{"compound": "tetragonal MnPd₄", "space_group": "I4/m, No. 87", "method": "DFT (PBEsol)", "current-weighted MFP at 300 K [nm]": 9.6, "absolute spin polarisation of the current [%]": 0.0}
{"compound": "tetragonal Co₈Sn", "space_group": "I4/mmm, No. 139", "method": "DFT (PBEsol)", "current-weighted MFP at 300 K [nm]": 27, "current spin polarization (majority spin positive) [%]": 94}